DFT results

Ge(111), with one H on each top Ge atom, etch step (*Ge)SiH2F + HCl(g) → *GeH + SiH2ClF(g) (HCl breaking the last Si-Ge back bond), 1.25 nm² cell; r²SCAN+rVV10 (remark: its k-points omit Γ, so the gap may be too wide); E_HOMO (slab, before reaction, vs. vacuum) -4.78 eV; vacuum-referenced lowest unoccupied eigenvalue of the slab prior to the step -3.30 eV; vacuum-aligned highest occupied level of the product slab, free of gaseous products -4.69 eV
a-SiO2 (4.1 OH/nm²), reaction O-H* + Zr(NMe2)4 → O-Zr(NMe2)3* + HNMe2 (first ligand exchange), lateral cell size 1.45 nm²; r²SCAN+rVV10 (remark: one patch of a glass that a learned potential made); pre-reaction HOMO level of the slab relative to E_vac -8.14 eV; lowest unoccupied eigenvalue of the slab prior to the step (E_vac = 0) -1.94 eV
β-Si3N4(0001) functionalized with 6.0 NH2 and 6.0 NH per square nanometer, reaction N-H* + N-Zr(NMe2)3* → (N)2Zr(NMe2)2* + HNMe2 (later ligand exchange; following N-H* + Zr(NMe2)4 → N-Zr(NMe2)3* + HNMe2; the grafted Zr is bonded to one NH and one NH2 of the surface), lateral cell size 1.50 nm²; r²SCAN+rVV10; pre-reaction HOMO level of the slab relative to E_vac -4.29 eV; lowest unoccupied eigenvalue of the slab prior to the step (E_vac = 0) -1.00 eV; Δμ⊥ per cell (TS minus unreacted surface, positive toward vacuum) 0.18 e Å